Computed values

ZB AsGa, interstitial platinum atom, charge 0, atom: As with 4 Ga at 2.43 to 2.63 Å and 1 Pt at 2.51 Å, 2.5 Å from the defect; r2SCAN ΔSCF (remark: such values missed their lab check; one k-point can split like atoms by about 0.3 eV); As 3d core-level shift (CLS) referenced to the ideal bulk crystal: -0.14 eV; initial-state contribution to the As 3d core-level shift relative to the perfect crystal: -0.02 eV; screening contribution to the As 3d binding-energy shift with respect to the pristine crystal: -0.12 eV